DFT results

## ordered CrW0.5Mo0.5N2 [#156]
TM results
remark: doubtful: it includes the strain energy of another functional's geometry
formation enthalpy: -0.47 eV per atom

## Ag1 P2 Sc1 Se6, Te at the Se position in a sheet, 1 out of 18
r2SCAN meta-GGA results
EA: 4.00 eV

## As1 Fe1 Se1 [#14], (010) slab, 5.8 Å thin film
DFT-LDA results
calculated VBM–CBM gap: 0.15 eV
lab value: bulk As1 Fe1 Se1 (arsenopyrite type, P21/c): band gap 0.6 eV (ceramic, thermal gap, from resistivity at 600-900 K, resistivity vs temperature)

## Al6 Ni1 [#148]
mTASK results
electronic density of states near the Fermi level (within about 0.2 eV): 0.336 states/eV per atom

## B3 N2 P1 [#119]
r2SCAN meta-GGA results
me*: 0.43 m0

## Ag1 In1 Mg2 Se4 [#121]
N12 results
me*: 0.14 m0

## Pd4 Sc5 Si6 [#71], Ag at the Pd position, doped with 25% silver
MN15-L results
remark: doubtful: the average over energy may be far from the value at the Fermi level itself, and can even change the other way
electronic density of states near the Fermi level (within about 0.4 eV): 0.332 states/eV per atom

## Mo2 O10 Ru1 V1 [#75], neutral O monovacancy (next to 1 V), supercell size: 28 atoms
OFR2 results
electronic density of states near the Fermi level (within about 0.4 eV): 0.218 states/eV per atom
maximum site-projected spin moment: 1.642 Bohr magnetons

## Ge2 Rh1 Y1 Zn1 [#119], neutral Rh monovacancy, 25-atom supercell, referenced to the pure elements
OFR2 results
remark: doubtful: it includes the strain energy of another functional's geometry
defect formation energy: 1.29 eV

## Pd3 Se1 Te3 [#8]
rev-vdW-DF2 results
electronic density of states near the Fermi level (within about 0.4 eV): 0.520 states/eV per atom

## In1 S1 Te1 [#63]
DFT (PBEsol) results
minimum optical phonon frequency ω_min at the Γ point (imaginary modes negative): 15.33 cm⁻¹

## ordered Cu2ZnSn0.5Ge0.5Se0.5S1.5Te2 [#8]
HSE03 results
remark: doubtful: it includes the strain energy of another functional's geometry
mixing energy relative to Cu4Zn2Sn2SeS3Te4 and Cu4Zn2Ge2SeS3Te4 in the Cm structure: 5.056 meV per atom

## Cu2 Sn1 Sr1 [#166], (11-20) slab, 8.9 Å thin film
r2SCAN meta-GGA results
mean nearest-neighbor separation: 2.701 Å
distance between the top and bottom atomic planes of the slab: 6.927 Å
minimum interatomic distance: 2.569 Å

## Ge2 Si8 Ta1 W4 [#139], Al at the Si position (site 2 of 4), doped with 6.25% aluminum
r2SCAN meta-GGA results
electronic density of states near the Fermi level (within about 0.4 eV): 0.194 states/eV per atom

## Na1 P1 Rb2 [#194], (10-10) slab, 13.7 Å thin film
r2SCAN+SOC results
EA: 2.19 eV

## praseodymium oxytelluride [#139], (100) slab, 5.9 Å thin film
PBEsol+SOC results
electronic density of states near the Fermi level (within about 0.2 eV): 2.469 states/eV per atom
maximum site-projected spin moment: 1.898 Bohr magnetons
maximum absolute site-resolved orbital moment m_orb: 1.598 Bohr magnetons

## O3 Ru1 Y1 [#62], (100) slab, 5.8 Å thin film
r2SCAN meta-GGA results
surface energy: 1.65 J m-2

## C15 Nb4 S1 Ta16 [#8]
OFR2 results
electronic density of states near the Fermi level (within about 0.4 eV): 0.359 states/eV per atom

## wurtzite CdSe [P63mc], (10-10) surface, 7.5 Å film
vdW-DF2 results
remark: doubtful: it includes the strain energy of another functional's geometry
surface energy: 0.33 J m-2

## MoRuGe [P-6m2], (11-20) surface, 6.3 Å film
HSE06 hybrid DFT results
vacuum work function: 4.55 eV

## RhCo5Ni [R3m], (11-20) surface, 5.0 Å film
DFT (PBEsol) results
electronic density of states near the Fermi level (within about 0.2 eV): 1.225 states/eV per atom
degree of spin polarisation around EF: -60.37 %
maximum site-projected spin moment: 1.985 Bohr magnetons

## gallium arsenide, Sb at the Ga position, doped with 6.25% antimony
DFT (PBEsol) results
calculated energy gap between occupied and unoccupied states: 0.000 eV

## Mo5 N3 W1 [#156], neutral W monovacancy, supercell size: 36 atoms
r2SCAN+SOC results
electronic density of states near the Fermi level (within about 0.4 eV): 0.548 states/eV per atom

## Ni3Pd3AgBi [Amm2]
r2SCAN meta-GGA results
incompressibility: 152 GPa

## Fe3 Mn1 [#139], (100) slab, 5.1 Å thin film
HSE06 hybrid DFT results
electronic density of states near the Fermi level (within about 0.2 eV): 0.389 states/eV per atom
degree of spin polarisation around EF: -29.61 %
maximum site-projected spin moment: 4.130 Bohr magnetons

## Bi1 I1 O2 Ra1 [#63]
HISS results
calculated VBM–CBM gap: 4.34 eV

## LaY4P5 [Immm], (010) surface, 11.4 Å film
EV93 results
electronic density of states near the Fermi level (within about 0.2 eV): 0.031 states/eV per atom

## O1 Sc3 Zn1 [#221], neutral Sc on the Zn site, supercell size: 40 atoms
HSE12s results
electronic density of states near the Fermi level (within about 0.4 eV): 0.443 states/eV per atom

## Al2 Se3 Te1 Zn1 [#1], neutral Al monovacancy (site 2 of 2), supercell size: 35 atoms
r2SCAN meta-GGA results
total magnetic moment per cell: 1 Bohr magnetons
maximum site-projected spin moment: 0.298 Bohr magnetons

## Mg2Zn5O7 [Immm]
OFR2 results
calculated largest eigenvalue gap in the neighborhood of the Fermi level: 1.636 eV
calculated energy gap between occupied and unoccupied states: 1.636 eV

## Al3 Ni2 V1 [#123], neutral N interstitial defect, 24-atom supercell, referenced to the pure elements
HSE06 hybrid DFT results
remark: doubtful: it includes the strain energy of another functional's geometry
defect formation energy: -1.44 eV

## Fe1 H6 Mg1 Rb2 [#164], (11-20) slab, 6.0 Å thin film
MACE-MPA-0+D3(BJ) (machine-learned potential) results
surface energy: 0.45 J m-2